Calculated properties

- monoclinic ZrO2 (P2_1/c), H_i-La_Zr complex, charge -2, atom: O with 2 Zr at 1.99 to 2.12 Å, 1 La at 2.29 Å and 1 O at 2.44 Å, 2.3 Å from the defect: HSE06 ΔSCF on r2SCAN geometries (remark: such values missed their lab check) O 1s XPS chemical shift vs. the equivalent site in the defect-free crystal -0.88 eV, O 1s XPS chemical shift vs. the mean of all oxygen sites in the defect-free crystal -1.13 eV
- the reaction Rh(acac)(CO)2* → Rh(CH3C(O)CHC(CH2)O)(CO)2* + H* on Rh(211) precovered with 11.2 B per nm², 1.78 nm² cell, acac: acetylacetonate: harmonic transition-state theory on optB88-vdW//rev-vdW-DF2 (remark: the same calculation in rev-vdW-DF2 missed its lab check on clean surfaces' barriers; the surface itself rearranges; may be too fast, as any rise to the separated fragments isn't counted) log10 of the rate constant of the forward reaction in s⁻¹ at 200 °C 6.7, log10 of the rate constant of the forward reaction in s⁻¹ at 300 °C 7.7, log10 of the rate constant of the forward reaction in s⁻¹ at 400 °C 8.4
- organosilicate glass (SiCOH) with one methyl group to three Si (modelled as Si30C10O55H30), reaction Si-O + HBr → Si-Br + H-O of one molecule with one Si-O bond, at one 1.61 Å bond picked as typical, with the attacked Si bonded to 4 O, and the leaving O to 2 Si at an angle of 138° to the bond: transition-state theory on r2SCAN+rVV10 (remark: not checked against measurements; the glass is a bond-switching model; may be several orders of magnitude too high; rough, as the saddle's unstable mode wasn't resolved; no tunnelling or back reaction) common logarithm of the rate constant in s⁻¹ at T = 25 °C, given a molecule neighboring the bond -25.1, log10 of the number of reactions per bond per second at 25 °C when equilibrated with the gas at 1 bar -25.5
- polar orthorhombic ZrO2 (space group Pca2_1) with 6.25% of the cations replaced by La and 3.12% by W, cell relaxed to zero stress, single Zr29La2WO64 SQS, all units switched together via the tetragonal structure: DFT (PBEsol) (remark: not checked against measurements) barrier height for polarization switching 23.3 meV per formula unit, energy of the switched state relative to the initial state, with the dopant sites unchanged -9.1 meV per formula unit, ferroelectric polarization Ps along c, half of the total reversal 2P_s 51.3 μC/cm²
- the reaction CH3OH* → CH3O* + H* on Mo(321) precovered with 9.0 CO per nm², 1.11 nm² cell: rev-vdW-DF2 (remark: this method missed its lab check on clean surfaces' barriers; the layer has a lower arrangement that the search missed; the layer rearranges into a higher form than its reference, and a lower one may exist; the search may have missed a lower arrangement of the layer; any barrier to entering the layer is left out) transition-state energy relative to the gas-phase reactant -0.44 eV
- single Ti adatom at a close-packed step of Ir(100): transition-state theory on PBEsol with r2SCAN+rVV10's prefactor (remark: the same calculation in r2SCAN+rVV10 missed its lab check on barriers) rate constant k(25 °C) per path for descent of the step by hopping 1.7e-14 s⁻¹, rate constant k(100 °C) per path for descent of the step by hopping 3.3e-09 s⁻¹, rate constant k(250 °C) per path for descent of the step by hopping 0.0035 s⁻¹, rate constant k(400 °C) per path for descent of the step by hopping 7.6 s⁻¹
- Cu on the Si site at the tetragonal MoSi2(110)‖bcc Ta(110) coincidence interface, area per solute 1.06 nm², surface cell ratio 3:7, relative rotation 24.7°, residual Ta strain 1.4% / -3.1%: DFT (PBEsol) (remark: not checked against measurements; an idealized interface, with no sites tried inside the Ta) E_seg at the most stable segregation site, relative to a substitutional site in bulk MoSi2 (negative if bound) -0.22 eV
- three-coordinated Si defect (2 × Si, 1 × O neighbors) near the interface of Si(001) with HfSiO4, 0.6 Å into the Si from interface 2, the lower (001) face of Si against HfSiO4, total charge 0, reaction: Si-H → H in one of that atom's back bonds: r2SCAN meta-GGA (remark: one path at one site in one model; the same calculation in HSE06 missed its lab check) forward barrier height 2.02 eV, energy of the transition state relative to the final state 0.09 eV, energy of reaction (final minus initial state) 1.93 eV
- AlN(10-10), with one NH2 on each top Al and one H on each top N, surface N atom (bonded to 3 Al, and to Al of the adsorbate; 1.7 Å below the adsorbate-free surface's top heavy atom) beside the adsorbed product of the step N-AlMe2* + N2H4 → N-AlMe(NHNH2)* + CH4 (earlier: AlMe3 monomer binds at N-H and loses Me as CH4), coverage 1.08 per nm²: r2SCAN ΔSCF on r2SCAN+rVV10 geometries (remark: its lab check passed, but had no case like this; the product may have lower forms) N 1s BE (vs. E_vac of the adsorbate-free surface, one-point calibration to experiment) 400.93 eV, XPS chemical shift of N 1s from the substrate component 0.06 eV, initial-state contribution to the N 1s core-level shift relative to the substrate peak -0.02 eV, final-state relaxation term in BE(N 1s) − BE(substrate N 1s) 0.08 eV
- W(110) slab with a single Zr-for-W substitution at 2.2 Å depth: rev-vdW-DF2 (remark: this method missed its lab check on pure metals) substitution energy E_sub (Zr on the W site, elemental solid reference states) -0.05 eV, E_seg (vs. equivalent site 4.4 Å deep, negative when this site is preferred) 0.03 eV
- amorphous InGaZnO4 with 6.9 OH per nm², etch step *Zn + *OH + HF(g) + NH3(g) → *Zn-F + H2O(g) + NH3(g) (HF turning OH into H2O, with NH3 as the proton's relay, with its F going to Zn), 1.16 nm² cell: rev-vdW-DF2//r2SCAN+rVV10 (remark: not checked against measurements; a higher saddle may lie on the way; one patch of a glass that a learned potential made; the saddle covers only a later part of the step; the surface is metastable, as it has a lower form) activation energy from the initial state 0.05 eV, transition-state energy relative to the separated reactants -1.61 eV
- additional C atom in a-Ru80P20, not ZPE-corrected, mean across cells: PBEsol on rescaled r2SCAN geometries (remark: not checked against measurements; for H in metallic glasses such barriers are mostly above the measured ones; a learned potential made the glass) activation energy for carbon permeation per atom, relative to diamond 1.88 eV, activation energy for diffusion 1.47 eV